Computed values

Ca$_3$PbF$_8$ (Pm$\bar{3}$m) / HSE06 / density 4.538 g/cc / average nearest-neighbor distance 2.407 angstrom / cell parameter a 5.598 angstrom / average distance between Ca and its 8 nearest neighbours 2.397 angstrom / average distance between Pb and its 8 nearest neighbours 2.508 angstrom
CoV2O6 (C2/m) / r2SCAN / lowest zone-center optical phonon frequency (negative if imaginary) 64.89 cm⁻¹
Al$_3$PAs$_2$ (Imm2) / rev-vdW-DF2 (remark: doubtful) / electron effective mass 0.32 m₀
Hg$_2$Zn$_3$S$_4$Se (R3m), lattice fixed to that of Cd$_2$Zn$_3$S$_4$Se / r2SCAN0 / calculated minimum direct band gap 2.184 eV
ZrRuSi2 (R-3m) / SG4 / density of states within about 0.2 eV of the Fermi energy 0.412 states/eV per atom / mean carrier speed at the Fermi energy 4.405 10⁵ m/s / directionally averaged bare plasma frequency 4.256 eV / intraband plasma frequency ω$_p$ (E ∥ ab) 4.473 eV / ħω_p,c 3.786 eV / ⟨ρλ⟩ (orientational average) 14.89 10⁻¹⁶ Ω m²
orthorhombic NiMnCo2B2 (Fmm2) / r2SCAN / density of states within about 0.2 eV of the Fermi energy 0.292 states/eV per atom / electron spin polarization in an energy window around E$_F$ -26.05 % / maximum spin magnetic moment on a single atom 3.179 μ_B
Ca3La2 (R-3m), at 4 GPa / PBEsol (remark: without LO-TO splitting) / highest Γ-point phonon frequency 183 cm⁻¹
Zr$_4$CdGa (I422), +2% strain along [110], no Poisson relaxation / r2SCAN / average nearest-neighbor distance 2.867 angstrom / shortest Ga–X distance (X in the first shell) 2.665 angstrom / distance from Ga to its farthest first-shell neighbor 2.999 angstrom
CaRu$_2$O$_6$ (P$\bar{3}$1m) / PBEsol / cell parameter a 5.197 angstrom / c-axis lattice parameter 4.761 angstrom / density 5.043 g/cc / average nearest-neighbor distance 1.975 angstrom / average distance between O and its 2 nearest neighbours 1.924 angstrom
TiRhSn (P6$_3$/mmc), lattice fixed to that of TiRhGe / PBEsol / room-temperature resistivity 17.7 μΩ cm
titanium arsenide (P6$_3$/mmc), P = 2.5 GPa / LAK / density of states within about 0.2 eV of the Fermi energy 0.447 states/eV per atom
BeZn$_3$S$_2$Se$_2$ (Cmm2), -0.5% (001) biaxial strain / PBEsol / static relative permittivity 9.2